Calculated properties

With HSE06, we obtain for cobalt at the gallium position in GaN (charge +1, spin 5/2, about C3v symmetry, nucleus: Ga with 4 N at 1.94 to 1.99 Å, 3.2 Å from the atom with the most spin, mean of 3 alike) a ⁶⁹Ga quadrupole coupling constant of 16.9 MHz, an asymmetry parameter of the electric-field-gradient (EFG) tensor of 0.02, a spin-up minus spin-down electron count in the atom's Voronoi cell of 0.010 electrons, a PAW-sphere p spin population of the atom of 0.006 electrons and an integrated d spin density inside the atomic PAW sphere of 0.006 electrons.